We ran r²SCAN+rVV10 on PtSnSi (space group R-3m) and found that its net magnetization is 0.00 μ_B/atom.
We ran DFT-r2SCAN on SrZrTeO6 (space group P312) and found that its density ρ is 5.00 g/cc, its signed distance to the hull of all other phases (positive above) is 24 meV atom⁻¹ and its cohesive energy E_c is 5.51 eV/atom.
When the (0001) surface of K3Cu3P2 (space group R-3m) is calculated with DFT-r2SCAN (remark: may be polar), the surface energy σ is 0.47 J/m².
We ran derived from r²SCAN and from the RPA on formation and cohesion (on r²SCAN's orbitals) on orthorhombic HfP2S6 (space group Fdd2) and found that its ΔE_f(RPA) − ΔE_f(DFT) is 0.061 eV/atom.